formula	system	method	remark	log10 of the uptake selectivity for W(110) over Si3N4 (ratio of rates) at 150 °C	log10 of the uptake selectivity for W(110) over Si3N4 (ratio of rates) at 250 °C	log10 of the uptake selectivity for W(110) over Si3N4 (ratio of rates) at 350 °C
clean W(110) vs. a-Si3N4 bearing 4.3 NH2/nm² and 4.3 NH/nm²	initial uptake of HfI4 after the inhibitor acetic acid (100 Pa; a full layer wherever it stays), P_prec = 10 Pa	transition-state theory on rev-vdW-DF2//r²SCAN+rVV10 (no better than guessing on published processes)	this method missed its lab check on sticking probabilities; first steps on ideal surfaces, not a film's selectivity; one patch of a glass that a learned potential made; the slab has a lower form; this approach missed its lab check on selectivity; uptake on Si3N4 may be too low; uptake on W(110) may be too low	-39.7	-32.0	-26.8